Calculated properties

| Compound | Method | Remark | Result |
|---|---|---|---|
| the reaction CHCHCHCCCO* → CHCHCHCC* + CO* on Ru(10-11) | harmonic transition-state theory on optB88-vdW//rev-vdW-DF2 | the same calculation in rev-vdW-DF2 missed its lab check on barriers | log10 of the forward rate constant in s⁻¹ (200 °C) 10.2; log10 of the forward rate constant in s⁻¹ (300 °C) 10.8; log10 of the forward rate constant in s⁻¹ (400 °C) 11.1; log10 of the backward rate constant in s⁻¹ (300 °C, per site at unit coverages) 1.8 |
| cyclo[CH(O)CHCHCHCH]* + O* → cyclo[CCHCH(O)CHCH]* + OH* on Mo(321) | harmonic transition-state theory on RPBE//rev-vdW-DF2 | - | log10 of the forward rate constant in s⁻¹ (200 °C, per site at unit coverages) -2.4; log10 of the forward rate constant in s⁻¹ (300 °C, per site at unit coverages) 0.3; log10 of the forward rate constant in s⁻¹ (400 °C, per site at unit coverages) 2.2; log10 of the backward rate constant in s⁻¹ (300 °C, per site at unit coverages) 7.1 |